First-principles data

crystal, symmetry, case, method, remark, result
aqueous cleavage of the Ge-O bond of GeH2(GeH3)-OH (a cluster model of germanium) by F⁻, -, "explicit solvation by 3 further H2O, 1 mol dm⁻³ etchant, associative mechanism as an alternative to the lowest route found", PBE0-D3(BJ)/SMD//B3LYP-D4, "this method missed its lab check; rough, as a constrained structure stands in for a saddle", Gibbs free energy of activation ΔG‡ at 25 °C for the greatest climb from the reactants or any previously reached minimum 84.8 kJ/mol
hydroxylated m-ZrO2(-111) with 4.5 × 10¹⁴ bridging OH/cm², -, "MoO2Cl2 adsorbed on a full inhibitor layer of acetylacetone (enol) (bound by Hacac + OH* → C5H7O2* + H2O; 3.0 per nm²), less one molecule per cell,, 1.33 nm² supercell", transition-state theory on ωB97M-V//r²SCAN+rVV10, not checked against measurements; the reference layer relaxed to a lower form; with estimated vibrations, Arrhenius activation energy for molecular desorption (400 °C) 1.47 eV; log10(k_des/s⁻¹) for molecular desorption at 250 °C 4.5; log10(k_des/s⁻¹) for molecular desorption at 400 °C 7.7; log10(k_des/s⁻¹) for molecular desorption at 550 °C 9.7
Ir, Fm-3m, "jump of one solute Mg atom into a neighboring Ir vacancy, 2.72 Å jump with fractional vector 0, 0.5, 0.5", PBEsol, not checked against measurements, saddle-point energy relative to the initial state 0.73 eV
the aqueous cleavage of the Si-O bond of Si(OH)2-O in the ring Si(OH)2O(Si(OH)2O) (a cluster model of strained SiO2) by H3PO4, -, "3 further explicit waters, etchant at 1 mol/L, an alternative to the lowest path found, associative path", r²SCAN-D4/SMD//B3LYP-D4, this method missed its lab check; a structure keeps a stray imaginary mode, Gibbs free energy of activation ΔG‡ at 25 °C for the greatest climb from the reactants or any previously reached minimum 17.6 kJ/mol
reactant complex of the gas-phase reaction HfCpCl3 + C6H5OH → Hf(OC6H5)Cl3 + CpH, -, "singlet; second reactant: a molecular model of a phenolic hydroxyl; surface modeled: an oxidised carbon mask, or a resist", ωB97X-D3(BJ), -, H–C separation for the bond created by the reaction 3.31 Å; Mayer bond order of the new H–C bond made by the reaction 0.00
(OH + H)/Ge(100)-(2×1) with one pair on every dimer and all pairs oriented alike along the row, -, "band of the Ge-O stretch of O bonded to Ge and Hf (mixed with the Hf-O stretch of O bonded to Ge and Hf; one mode per cell) at the reacting site after the step O-H* + Hf(NEtMe)4 → O-Hf(NEtMe)3* + HNEtMe, cell area 1.3 nm²", PBEsol, not checked against measurements; the product may have lower forms, "integrated IR absorption intensity per cell, polarised along the surface normal 190 km/mol"
hcp Sr, -, at the r2SCAN equilibrium geometry, r²SCAN with spin–orbit coupling + Boltzmann transport with a constant mean free path, the same calculation in r2SCAN missed its lab check, single-band carrier concentration at 295 K from the absolute value of the mean RH 0.535 ×10²² cm⁻³; Hall mobility per nm of mean free path at 295 K 4.13 cm²/(V s)
gas-phase DEA reaction e⁻ + WS → W + S⁻, -, -, B2GP-PLYP-D3(BJ)//ωB97X-D3(BJ), "not checked against measurements; includes a large, rough spin-orbit shift; a ground state's spin is unsure; spin-contaminated", 0 K thermochemical limit for the reaction 3.35 eV
gas-phase dissociative ionization e⁻ + Ru(CO)3(CNMe) → Ru(CO)2(CNMe) + CO⁺ + 2 e⁻, -, CNMe: methyl isocyanide, PBE0-D3(BJ)//ωB97X-D3(BJ), not checked against measurements, 0 K thermochemical limit for the reaction 15.89 eV
step in which adsorbed CHCHCHO and adsorbed O react to give adsorbed CHCHCO and adsorbed OH on Cu(111), -, -, optB88-vdW//rev-vdW-DF2, the same calculation in rev-vdW-DF2 missed its lab check, "ETS − EIS, with the reactants adsorbed separately as the initial state 1.28 eV"
bare bixbyite In2O3(111), -, "O atom (in ClMoO2; bonded to Mo, and to In of the surface; one of 2 alike) of reacted MoO2Cl2 (split into ClMoO2 (on In and O) and Cl (on In)), coverage 0.56 per nm²", HSE06 ΔSCF on r²SCAN+rVV10 geometries, not checked against measurements; other products may be lower, "EB(O 1s) − EB(O 1s, O bonded to Mo in MoO2Cl2 gas) -1.93 eV"
α-cristobalite SiO2(101) slab bearing 4.9 single silanols (≡Si-OH) per square nanometer of surface, -, "band of the antisymmetric C-H stretch of CH3 bonded to Si (2 modes per cell) at the reacting site after the step O-H* + SiMe2(NMe2)2 → O-SiMe(NMe2)2* + CH4, cell area 1.6 nm²", r²SCAN+rVV10, such values missed their lab check in r2SCAN+rVV10; the product may have lower forms, intensity-weighted harmonic frequency ΣI_iω_i/ΣI_i 3097 cm⁻¹; anharmonic frequency (Morse estimate) 2971 cm⁻¹; harmonic vibrational frequency upon H-to-D isotopic substitution 2291 cm⁻¹